Calculated properties

formula; symmetry; theory; calculated band gap [eV]
Ga12ZnK4Sb4P6; I-43m, #217; hybrid DFT (HSE06); 1.34
BeW6O12; R3; DFT (PBEsol); 1.89
WHgSe2; P-6m2, #187; G0W0 with spin-orbit coupling; 1.14
BaTl2Te2; R-3m, #166; hybrid DFT (HSE06); 1.79